rev-vdW-DF2//r2SCAN+rVV10 predicts that the removal of one surface atom as Zr(g) on initially bare ZrN(100), after adsorbing 19.1 O per nm² (0.84 nm² cell) (remark: not checked against measurements; a rebuilt layer, which a real surface needn't reach; an upper bound; the slab may be too thin) has an energy required for removal at the least strongly held site found, any ligands being taken from the surface of 13.74 eV. HSE06 ΔSCF predicts that a Ga atom (bonded to 4 N at 1.91 to 1.99 Å; 1.9 Å from the defect's centre; 1.3 Å into the GaN from the interface at the N face (000-1) of GaN) at an N dangling bond (backed by three Ga) (charge 0; spin moment 1 μB; 1.0 Å into the GaN from the interface at the N face (000-1) of GaN) in a stack of Si$_{3}$N$_{4}$/GaN (polar faces) (remark: atoms' shifts narrowly missed their lab check; one small model of the interface; the mean of any spin-split line) has a Ga 2p core-level shift (CLS) from the mean binding energy inside the GaN in the absence of the defect of 0.50 eV. TASK on r2SCAN geometries predicts that cubic SiC (3C, F-43m) with 3.12% of the silicon atoms replaced by beryllium (1.5×10²¹ cm⁻³) (periodic array of neutral dopants, at the undoped r2SCAN lattice, site symmetry 3m, no spin-orbit coupling) (remark: not checked against measurements; another form is close in energy, and other methods may prefer it; its carriers are neither clearly free nor bound; the valence band edge is ill-defined) has a shift on doping of the fourth-lowest level into which the valence band edge splits (minority spin) of 0.867 eV and a spectral weight of the fourth-lowest level into which the valence band edge splits (minority spin) of 12 %. LAK on r2SCAN geometries predicts that a Zn atom (bonded to 4 O at 1.92 to 2.07 Å) in a-In–Ga–Zn–O with cation ratio In:Ga:Zn = 4:1:1 (defect-free, quenched sample 7) (remark: such values missed their lab check; a learned potential made the glass) has a ⁶⁷Zn quadrupole coupling C_Q (eQV_zz/h) of 19.8 MHz.